First-principles data

* Ta2Cr3Fe (space group R-3m): r²SCAN density of states within about 0.2 eV of the Fermi level 0.724 states/eV per atom, spin polarisation near the Fermi level 28.80 %, largest spin moment on one atom 2.373 μB
* Y2RuZnC (space group P4/mmm), +2% biaxial strain in the (100) plane, other dimensions held: r2SCAN+rVV10+SOC density of states within about 0.2 eV of the Fermi level 0.276 states/eV per atom
* B2 RuAl (space group Pm-3m), +0.8% biaxial strain in the (110) plane: LDA density of states within about 0.2 eV of the Fermi level 0.764 states/eV per atom, mean Fermi velocity 5.752 10⁵ m/s, energy relative to the unstrained cell 2.229 meV/atom, mean in-plane stress, positive in tension 3.446 GPa
* InAg3 (space group I4/mmm, tetragonal), uniaxially strained by +1.6% along [001]: r²SCAN density of states within about 0.2 eV of the Fermi level 0.289 states/eV per atom, mean Fermi velocity 12.84 10⁵ m/s, energy relative to the unstrained cell 0.591 meV/atom, uniaxial stress, positive in tension 0.478 GPa
* Ga2Co2Ge (space group P-3m1, trigonal), +2% biaxial strain parallel to (0001): PBEsol density of states within about 0.2 eV of the Fermi level 0.720 states/eV per atom, energy relative to the unstrained cell 10.49 meV/atom, mean in-plane stress, positive in tension 6.239 GPa
* Zn2SnSiBi4 (space group I-4, tetragonal): revTPSS density of states within about 0.2 eV of the Fermi level 0.078 states/eV per atom
* InPd4Mn3 (space group I4/mmm, tetragonal), under 2 GPa pressure: BEEF-vdW (remark: not the ground state; doubtful: it relaxed to a cell whose proportions differ from the given one's by over 8%) density of states within about 0.2 eV of the Fermi level 0.456 states/eV per atom, spin polarisation near the Fermi level -27.35 %, largest spin moment on one atom 4.059 μB
* NbIr2Co (space group Cmcm): vdW-DF-C09 density of states within about 0.2 eV of the Fermi level 0.546 states/eV per atom
* Ta2Se3 (space group P2_1/m, monoclinic), +1.5% biaxial strain parallel to (001): PBEsol density of states within about 0.2 eV of the Fermi level 0.387 states/eV per atom, energy relative to the unstrained cell 4.030 meV/atom, mean in-plane stress, positive in tension 2.207 GPa
* Zn4NbTi (space group F-43m, cubic), -3% biaxial strain parallel to (001): PBEsol density of states within about 0.2 eV of the Fermi level 1.038 states/eV per atom, energy relative to the unstrained cell 24.50 meV/atom, mean in-plane stress, positive in tension -9.169 GPa
* SrAuAl2Ge (space group I4mm), on the lattice of SrAuIn2Ge: PBEsol density of states within about 0.2 eV of the Fermi level 0.290 states/eV per atom
* Al3Pd2Fe (space group P4/mmm, tetragonal): MS0 (remark: doubtful: it relaxed to a cell whose proportions differ from the given one's by over 8%) density of states within about 0.2 eV of the Fermi level 0.270 states/eV per atom
* Mo7Nb (space group P4/mmm, tetragonal), [100]–[001] shear strain: +1.2%: r²SCAN density of states within about 0.2 eV of the Fermi level 0.508 states/eV per atom, energy relative to the unstrained cell 0.716 meV/atom, shear stress 1.227 GPa
* Au2In2Sb (space group P-3m1), -1% biaxial strain in the (0001) plane: vdW-DF3-opt1 (remark: doubtful) density of states within about 0.2 eV of the Fermi level 0.377 states/eV per atom
* tetragonal tin monoxide, uniaxially strained by -1.2% along [110]: LDA+SOC density of states within about 0.2 eV of the Fermi level 0.054 states/eV per atom
* PbSnCu5 (space group P4/mmm, tetragonal): rSCAN density of states within about 0.2 eV of the Fermi level 0.300 states/eV per atom
* AuBaGe3 (space group I4mm, tetragonal): SOGGA11 density of states within about 0.2 eV of the Fermi level 0.240 states/eV per atom
* La4SbTe3 (space group Cmmm, orthorhombic), at the lattice parameters of La4AsTe3: HSE06 density of states within about 0.2 eV of the Fermi level 0.431 states/eV per atom
* RhNi4 (space group I4/mmm): HSE12s density of states within about 0.2 eV of the Fermi level 0.388 states/eV per atom, spin polarisation near the Fermi level -44.62 %, largest spin moment on one atom 1.298 μB
* TiTa5NiPt (space group Pmm2): BEEF-vdW density of states within about 0.2 eV of the Fermi level 0.665 states/eV per atom
* Ta2TiSiC4 (space group P3m1): AM05 density of states within about 0.2 eV of the Fermi level 0.451 states/eV per atom
* zinc-blende cobalt mononitride, -1% biaxial strain parallel to (110): PBEsol density of states within about 0.2 eV of the Fermi level 0.713 states/eV per atom, mean Fermi velocity 4.985 10⁵ m/s, energy relative to the unstrained cell 1.765 meV/atom, mean in-plane stress, positive in tension -2.641 GPa
* Ru4MoTi5 (space group P4/mmm, tetragonal), [001]–[110] shear strain: +4.5%: vdW-DF-C09 density of states within about 0.2 eV of the Fermi level 0.549 states/eV per atom
* Sn3Ge2 (space group Cm), +2.4% shear strain between [100] and [010]: TM density of states within about 0.2 eV of the Fermi level 0.433 states/eV per atom
* Pt4Si (space group P4/nmm, tetragonal): PBEsol density of states within about 0.2 eV of the Fermi level 0.595 states/eV per atom
* Ta2CrRu (space group Fm-3m): LDA density of states within about 0.2 eV of the Fermi level 0.334 states/eV per atom, mean Fermi velocity 4.737 10⁵ m/s
* Hf5C4O (space group R-3m, rhombohedral), at the lattice parameters of Ti5C4O: HISS density of states within about 0.2 eV of the Fermi level 0.179 states/eV per atom
* Al4NiCoRh2 (space group P4mm, tetragonal): HSE06 density of states within about 0.2 eV of the Fermi level 0.167 states/eV per atom, spin polarisation near the Fermi level -4.73 %, largest spin moment on one atom 1.372 μB
* FeHfAs (space group P-62m, hexagonal), at the lattice parameters of NbFeAs: WC density of states within about 0.2 eV of the Fermi level 0.693 states/eV per atom
* Mg6ScY (space group P4/mmm, tetragonal): PBEsol density of states within about 0.2 eV of the Fermi level 0.936 states/eV per atom
* ScTa2Ga4 (space group I4/mmm), +0.75% biaxial strain in the (001) plane: r2SCAN+SOC density of states within about 0.2 eV of the Fermi level 0.354 states/eV per atom, energy relative to the unstrained cell 1.722 meV/atom, mean in-plane stress, positive in tension 2.154 GPa
* Sn2CuNiPd4 (space group Pmmm, orthorhombic): MS1 density of states within about 0.2 eV of the Fermi level 0.376 states/eV per atom